compound  system  functional  remark  ε(+3/+2) − E_VBM, a-In₂O₃ [eV]
Hf_In near the a-HfO₂/a-In₂O₃ interface  3.0 Å into the amorphous In2O3 from interface 1  HISS  one site in one model; a metastable level in HSE06; the glass itself may hold the carrier; includes a wider rearrangement of the stack; the same calculation in HSE06 missed its lab check  1.99